[DFT (PBEsol)] Ag2LaO5V in I4/mcm, tetragonal: heat of formation = -1.85 eV atom⁻¹
[r2SCAN meta-GGA] Hf3Os4Sn in Im-3m, cubic: heat of formation = -0.55 eV atom⁻¹
[r2SCAN+rVV10] Be2Se3 in Pnma, orthorhombic, ISPIN = 1: heat of formation = -0.64 eV atom⁻¹
[r2SCAN meta-GGA] CaO5PtSi in P-1, triclinic: heat of formation = -2.24 eV atom⁻¹
[r2SCAN meta-GGA] Co2Ir3 in P6_3/mmc, hexagonal: heat of formation = 0.01 eV atom⁻¹
[r2SCAN meta-GGA] RbPtCu5AlAs2 in P3m1: heat of formation = -0.28 eV atom⁻¹
[r2SCAN+rVV10] AlSbO3 in P6322: heat of formation = -2.41 eV atom⁻¹
[HSE06 hybrid DFT] AlNdO3 perovskite in R-3c, rhombohedral: heat of formation = -3.40 eV atom⁻¹; vs measured: formation enthalpy -1794.1 kJ/mol, or -3.7189 eV/atom (perovskite, 298 K)